Simulation summary

Compound & Symmetry & Functional & Result \\
\hline
tetragonal Ca₂RhPd₃Sn₄ & P4̄m2 & r²SCAN & free-carrier plasma energy without interband screening 4.45 eV; lowest principal unscreened plasma frequency 2.47 eV; first (lowest) plasmon energy 12.49 eV; −ε_1/ε_2 at 633 nm 0.91; solar absorptance of an opaque sample 35 %; visible transmittance T_vis at a film thickness of 10 nm 40 % \\
PtInGa4 & P21/m & r²SCAN & free-carrier plasma energy without interband screening 5.90 eV; lowest principal unscreened plasma frequency 4.66 eV; first (lowest) plasmon energy 14.14 eV; −ε_1/ε_2 at 633 nm 0.64; solar absorptance of an opaque sample 25 %; visible transmittance T_vis at a film thickness of 10 nm 13 % \\
tetragonal Sr₂Pt₄AuSb₃ & P4̄m2 & r²SCAN & free-carrier plasma energy without interband screening 4.40 eV; lowest principal unscreened plasma frequency 3.37 eV; first (lowest) plasmon energy 13.05 eV; solar absorptance of an opaque sample 46 %; visible transmittance T_vis at a film thickness of 10 nm 28 %; width of the hyperbolic frequency range 0.00 eV \\
tetragonal CaNi₂Cu₄ & I4/mmm & r²SCAN & free-carrier plasma energy without interband screening 4.12 eV; lowest principal unscreened plasma frequency 3.54 eV; first (lowest) plasmon energy 8.22 eV; −ε_1/ε_2 at 633 nm 0.24; solar absorptance of an opaque sample 37 %; visible transmittance T_vis at a film thickness of 10 nm 25 % \\
hexagonal Ti₂AgC & P6₃/mmc & r²SCAN & free-carrier plasma energy without interband screening 3.07 eV; lowest principal unscreened plasma frequency 2.74 eV; first (lowest) plasmon energy 12.82 eV; −ε_1/ε_2 at 633 nm 0.15; solar absorptance of an opaque sample 44 %; visible transmittance T_vis at a film thickness of 10 nm 35 % \\
orthorhombic Y₃In & Immm & r²SCAN & free-carrier plasma energy without interband screening 3.10 eV; lowest principal unscreened plasma frequency 2.92 eV; first (lowest) plasmon energy 12.26 eV; solar absorptance of an opaque sample 45 %; visible transmittance T_vis at a film thickness of 10 nm 25 %; width of the hyperbolic frequency range 0.00 eV \\
Sc2ZnAs & Amm2 & r²SCAN & free-carrier plasma energy without interband screening 3.34 eV; lowest principal unscreened plasma frequency 2.49 eV; first (lowest) plasmon energy 15.81 eV; solar absorptance of an opaque sample 55 %; visible transmittance T_vis at a film thickness of 10 nm 40 %; width of the hyperbolic frequency range 0.00 eV \\
tetragonal ordered LaRh₂Sn₁.₅Ge₀.₅ & P4̄m2 & r²SCAN & free-carrier plasma energy without interband screening 3.81 eV; lowest principal unscreened plasma frequency 2.32 eV; first (lowest) plasmon energy 12.61 eV; −ε_1/ε_2 at 633 nm 0.00; solar absorptance of an opaque sample 43 %; visible transmittance T_vis at a film thickness of 10 nm 32 % \\